First-principles data

| Formula | Case | Method | Remark | Result |
|---|---|---|---|---|
| amorphous InGaZnO_x (In/Ga/Zn molar ratio 1/2/1) | In atom (bonded to 5 O at 2.05 to 2.46 Å), undefected host, quenched structure no. 5 | HSE06 on r2SCAN geometries | such values missed their lab check, which had only other elements; a learned potential made the glass | quadrupole coupling C_Q of ¹¹⁵In 350 MHz |
| amorphous In-Zn oxide (In:Zn = 5:1) | In atom (with a share of the trapped electrons; neighbours O at 2.02, 2.16 and 2.29 Å; nearest metal In at 2.89 Å; 2.79 Å from the defect) at interstitial H (charge -1; as a hydroxyl; nearest metals Zn at 2.6 Å, In at 2.6 Å, In at 2.7 Å, In at 2.8 Å and In at 2.8 Å) | LAK on r2SCAN geometries | such values missed their lab check, which had only other elements; a learned potential made the glass; it may ionize in a larger cell; metals trap two of the electrons, and in HSE06 such forms are almost never as stable as charge +1; includes a lasting rearrangement of the glass | quadrupole coupling C_Q of ¹¹⁵In -428 MHz; field-gradient asymmetry η 0.73 |
| amorphous form of In₂O₃ | In atom (bonded to 6 O at 2.12 to 2.37 Å), undefected host, quenched structure no. 6 | HSE06 on r2SCAN geometries | such values missed their lab check, which had only other elements; a learned potential made the glass; the sign means little, as η is near 1 | quadrupole coupling C_Q of ¹¹⁵In -116 MHz |
| In-Zn-O in the amorphous phase (In:Zn at. ratio 2:1) | In atom (bonded to 6 O; 2.97 Å from the defect) at interstitial H (charge -1; as H on metal; nearest metals In at 1.9 Å, In at 2.0 Å, Zn at 2.5 Å, Zn at 2.8 Å and In at 3.0 Å) | HSE06 on r2SCAN geometries | such values missed their lab check, which had only other elements; a learned potential made the glass; usually not the lowest form at this charge | quadrupole coupling C_Q of ¹¹⁵In 214 MHz |
| In-Ga-O in the amorphous phase (In:Ga at. ratio 3:1) | In atom (bonded to 5 O; to 6 O without the defect; 3.85 Å from the defect) at an O vacancy (charge +2; the missing O was bonded to 3 In; nearest metals In at 2.2 Å, In at 2.3 Å, In at 2.4 Å, Ga at 3.6 Å and Ga at 3.8 Å) | LAK on r2SCAN geometries | such values missed their lab check, which had only other elements; a learned potential made the glass; includes a lasting rearrangement of the glass | quadrupole coupling C_Q of ¹¹⁵In -369 MHz |
| In-Ga-O in the amorphous phase (In:Ga at. ratio 2:1) | In atom (bonded to 5 O; 3.33 Å from the defect) at an O vacancy holding one H (charge +1; as H on metal; the missing O was bonded to 2 In and 1 Ga; nearest metals Ga at 1.9 Å, In at 2.1 Å, In at 2.7 Å, In at 3.3 Å and In at 3.5 Å) | LAK on r2SCAN geometries | such values missed their lab check, which had only other elements; a learned potential made the glass | quadrupole coupling C_Q of ¹¹⁵In 142 MHz |
| amorphous InGaZnO_x (In/Ga/Zn molar ratio 3/2/1) | In atom (bonded to 6 O; 3.77 Å from the defect) at an O vacancy holding one H (charge +1; as H on metal; the missing O was bonded to 1 In, 1 Ga and 1 Zn; nearest metals Ga at 1.8 Å, In at 2.1 Å, Zn at 2.3 Å, Ga at 3.1 Å and In at 3.7 Å) | DFT-r2SCAN | such values missed their lab check, which had only other elements; a learned potential made the glass | quadrupole coupling C_Q of ¹¹⁵In -101 MHz; field-gradient asymmetry η 0.41 |
| amorphous InGaZnO_x (In/Ga/Zn molar ratio 4/2/3) | In atom (bonded to 5 O; 2.71 Å from the defect) at interstitial H (charge +1; as a hydroxyl; nearest metals In at 2.6 Å, In at 2.7 Å, In at 2.8 Å, In at 2.9 Å and Ga at 3.1 Å) | HSE06 on r2SCAN geometries | such values missed their lab check, which had only other elements; a learned potential made the glass | quadrupole coupling C_Q of ¹¹⁵In 224 MHz |